DFT-PBEsol gives Sr₄PBiS (I4mm, tetragonal) (at p = 1 GPa) a calculated smallest direct gap of 0.534 eV. DFT-PBEsol gives Na₂ZnMnCl₆ (R3, rhombohedral) (keeping the Na₂CdMnCl₆ lattice) (remark: doubtful) a reciprocal of the direction-averaged inverse hole effective mass of 1.347 m₀. DFT (LDA) gives C₂₀H₁₀N₂ (P1̄, triclinic) (at p = 4 GPa) a reciprocal of the direction-averaged inverse hole effective mass of 2.257 m₀. BLYP gives MnCu₂Sn (I4/mmm, tetragonal) (remark: not the ground state; doubtful: it includes the strain energy of another functional's geometry) a formation enthalpy of 0.25 eV per atom.